Q: What does r²SCAN+U+rVV10 give for triclinic Cl6 I2 Tl3 W1 (P-1)?
A: The magnitude of the spin contribution to the tungsten magnetic moment in the presence of SOC is 0.77 μB and the net spin moment μ_S from a spin-orbit calculation is 1.00 μB per formula unit.

Q: What does r²SCAN+rVV10 give for FrCe2CuSe4 (Cmcm)?
A: The magnitude of the spin contribution to the cerium magnetic moment in the presence of SOC is 1.01 μB.